Computed values

Ti4Co (I4/m), (100) surface, 3.5 Å film by r2SCAN meta-GGA → average nearest-neighbor distance 2.501 Å, z_max − z_min of the slab's atomic positions 2.082 Å, smallest interatomic separation 2.427 Å
Ti5VGa6 intermetallic (Immm), (001) surface plane, 17.5 Å thin film by HSE06 hybrid DFT → workfunction 4.11 eV
Ga2BN3 (Amm2) by GLLB-SC → average electron effective mass 0.39 m₀
KAu2PSe4 (I222), Si-for-P substitution (Si_{P}), site fraction 1/4 by DFT (PBEsol) → energy of substitution -0.92 eV
Mg4Nb4Fe3RuNi4 (P-43m) by PET-OMat-S (machine-learned potential) → Voigt–Reuss–Hill shear modulus 52.74 GPa, E_VRH 140.7 GPa, max. Γ phonon freq. (computed cell) 339.7 cm⁻¹, energy relative to the composition-weighted average of MgNbRuNi and MgNbFeNi in their F-43m forms 0.807 meV/atom, Voigt-Reuss-Hill Poisson ratio ν_VRH 0.334, speed of sound (longitudinal, polycrystalline) 5.475 km/s
HfNbSn2S8 (hafnium niobium tin sulfide), neutral Hf on the Sn site (Hf_{Sn}) (site 1 of 2) in a sheet, 36 atoms/cell by DFT (PBEsol) → electronic DOS in a window of about ±0.4 eV centered on the Fermi energy 0.260 states/eV per atom
ScPt2Zn3 (P6/mmm), neutral Sc vacancy, 36-atom cell, from the pure elements by DFT (PBEsol) → ΔEf 4.22 eV
In5Ga2P5As2 (Cm) by HSE06 hybrid DFT → theoretical max. energy gap near EF 0.916 eV, theoretical energy separation between the highest filled and lowest empty states 0.916 eV